We ran DFT-PBEsol on a substitutional C impurity at the As site (site 2 of 3) in In$_6$N$_2$PAs$_3$ [P1] (sublattice concentration 1/6) and found that its lattice constant a is 3.879 Å, its unit cell dimension b is 7.030 Å, its length of lattice vector c is 10.47 Å, its mean distance between the dopant and its 4 nearest neighbours is 2.225 Å and its relative change in mean atomic volume is -4.733 %.

When a substitutional Ti impurity at the Sc site in Sc$_2$CoAl$_8$ [P4/mmm] (sublattice concentration 1/8) is calculated with DFT-r2SCAN, the lattice constant a is 4.082 Å, the length of lattice vector c is 10.70 Å, the mean distance between the dopant and its 12 nearest neighbours is 2.849 Å and the relative change in mean atomic volume is -0.916 %.

We ran DFT-r2SCAN on a substitutional Pt impurity at the Ir site (11-fold site) in Zr$_2$Ir$_3$In$_2$ [R$\bar{3}$m] (dopant: Pt, 16.7%) and found that its lattice constant a is 4.611 Å, its length of lattice vector c is 21.97 Å, its mean distance between the dopant and its 11 nearest neighbours is 2.914 Å and its relative change in mean atomic volume is 0.898 %.

We ran DFT-HSE06 on Ti substituting for Sn in Ruddlesden-Popper Ba2SnO4 [I4/mmm] (1 in 5) and found that its lattice constant a is 4.119 Å, its length of lattice vector c is 13.27 Å, its mean distance between the dopant and its 6 nearest neighbours is 1.984 Å and its relative change in mean atomic volume is -1.528 %.